Calculations on the (010) InBiTe surface (#62) (film 8.9 angstroms in thickness) with r2SCAN meta-GGA yield an E_vac − E_CBM of 4.27 eV. Calculations on a sheet of TaSe2H (R3m) (1 layer) with HSE12s yield an E_vac − E_CBM of 3.49 eV. With r2SCAN meta-GGA, we obtain for the (11-20) surface of KNaCu2Te2 (P-3m1) (4.4 Å film) an E_vac − E_CBM of 1.86 eV. With rev-vdW-DF2, we obtain for a sheet of kermesite (Sb2OS2) (1-layer) an E_vac − E_CBM of 3.71 eV.